DFT results

At the r²SCAN+rVV10 level, EtOH adsorbed on GaN(0001), with OH on three in four of the top Ga atoms and H2O on the rest (coverage 0.95 per nm², intact) (remark: the slab has an unscreened polarization field; the surface is metastable, as it has a lower form) shows a deformation energy of the surface of 0.58 eV, a deformation energy of the adsorbate of 0.06 eV, an interaction energy of the deformed adsorbate and surface of -1.43 eV and a nonlocal dispersion term of the adsorption energy of -0.20 eV.